Calculated properties

LiZrSb (P63/mmc) was studied in r2SCAN, where its net magnetization equals 0.3 μB per atom.
Ge4 S1 Se3 (Pm) was studied in r2SCAN+rVV10, where its highest hole effective mass in any crystal direction equals 1.62 mₑ, its energy separation to the next band at the valence band maximum equals 0.83 eV, its closest approach in energy of the next band to the lowest conduction band in the vicinity of the CBM equals 0.04 eV, its minimum energy spacing between the highest and second-highest valence bands near the band edge equals 0.23 eV, its energy of the lowest opposite-spin conduction state above the conduction band minimum equals 0.00 eV and its energy separation between the VBM and the opposite-spin valence band edge equals 0.00 eV.
B4 Co4 Lu1 (P42/n) was studied in r2SCAN, where its formation energy from the elements equals -0.4 eV per atom.
Within r2SCAN, Au1 Lu1 Pb1 (P63mc) is found to have a volume per atom of 24 Å3/atom.